With HSE06, we obtain for a neutral Sb vacancy in CuSbSe in Pnma (24-atom cell) a computed E_LUMO − E_HOMO of 0.000 eV.
Calculations on a neutral Cs vacancy in CsGdMnSe3 in Cmcm (36-atom cell) with PBEsol+DMFT (remark: not the ground state) yield a largest paramagnetic-state d-shell local moment at long times of 4.640 μ_B and a highest instantaneous on-site magnetic moment of the d electrons of 4.682 μ_B.
Calculations on LaIrRhO6 in P312, trigonal with HSE06 (remark: not the ground state; doubtful) yield a computed band gap of 0.53 eV.
With rev-vdW-DF2, we obtain for neutral antisite Ti on the Nb sublattice (Ti_Nb) (next to 4 Nb and 10 Ti) in Ti5Nb5Mo2 in C2/m, monoclinic (36-atom supercell) an electronic DOS in a window of about ±0.4 eV centered on the Fermi energy of 1.473 states/eV per atom.
Calculations on the (100) surface of Y5CS5 in C2/m, monoclinic (film 17.2 angstroms in thickness) with HSE06 yield an E_vac − E_F of 3.05 eV.
With PBEsol, we obtain for neutral antisite Al on the P sublattice (Al_P) (site 2 of 5) in AlB6P5As2 in Cm, monoclinic (42-atom supercell) an electronic DOS in a window of about ±0.4 eV centered on the Fermi energy of 0.113 states/eV per atom.
Calculations on neutral antisite Sn on the I sublattice (Sn_I) in Cs2SnCl2I2 in I4/mmm, tetragonal (35-atom cell, chemical potentials of the pure elements) with PBEsol yield an E_form of 4.15 eV.
With HSE06, we obtain for the (111) surface of selenium (Se) in Pm-3m, cubic (film 9.7 angstroms in thickness) a CBM depth below vacuum of 6.13 eV. Experimentally, Se (amorphous) has an electron affinity of 4.3 eV.
With HSE06, we obtain for the (110) surface of ZrNH in F-43m (7.0 Å film) a slab thickness d between the centres of the outermost atoms of 5.767 Å and a min. internuclear distance of 1.927 Å.
Calculations on a Ga dopant on a Si site (Ga_Si) (next to 2 Ge and 2 Si) in Sn5Ge3Si4 in Pm, monoclinic (1-in-8 replacement) with HSE06 yield an energy of substitution of -0.18 eV.
Calculations on NiAgS4 in P2/c, monoclinic with PBEsol yield an electronic DOS in a window of about ±0.4 eV centered on the Fermi energy of 0.551 states/eV per atom.
Calculations on Al5Ga3As6Sb2 in Cm, monoclinic with HSE06 yield a cell volume per atom of 24.4 Å³/atom.
Calculations on the (100) surface of LiFeO3 in Pnna, orthorhombic (film 7.1 angstroms in thickness) with r2SCAN (remark: not the ground state) yield a magnetic moment of 0.60 μ_B/atom.
With BEEF-vdW, we obtain for an Au dopant on a Cu site (Au_Cu) in Co2AgCu in I4/mmm, tetragonal (1-in-9 replacement) an electronic DOS in a window of about ±0.4 eV centered on the Fermi energy of 1.084 states/eV per atom, a spin polarization near the Fermi level of -74.40 %, a net μ_spin per cell of 30.27 μ_B and a highest spin moment of any atom of 1.718 μ_B.
Calculations on MnV2WO8 in Cmmm, orthorhombic with r2SCAN yield a length of lattice vector a of 6.428 Å, a unit cell dimension b of 6.440 Å, a c-axis length of 6.072 Å, a mass per unit volume of 6.192 g/cm3, a nearest-neighbor distance averaged over all atoms of 1.920 Å and a mean nearest-neighbour (NN) distance of vanadium for a coordination number of 6 of 1.950 Å.
With r2SCAN+rVV10, we obtain for Zr3O in R-3c (remark: doubtful: it includes the strain energy of another functional's geometry) a formation energy of -1.57 eV per atom.